| Crystal | Symmetry | Method | Remark | Hole conductivity effective mass (directional harmonic mean) [m_0] |
|---|---|---|---|---|
| CsKNb2O6 | R3m | PBEsol | doubtful | 1.837 |